Simulation summary

| Formula | System | Functional | Shortest S–W interatomic distance [Å] | Mean net atomic charge of the S solutes from Bader analysis [e] | Mean volume of the Voronoi polyhedra centred on solute sulfur atoms [Å3] |
|---|---|---|---|---|---|
| sulfur-containing 52.2° asymmetric Σ75 boundary with GB planes (3 -4 0) and (2 -11 10) in bcc tungsten | lowest arrangement found, 2.66 solute atoms per nm² | DFT-r2SCAN | 2.33 | -1.26 | 14.2 |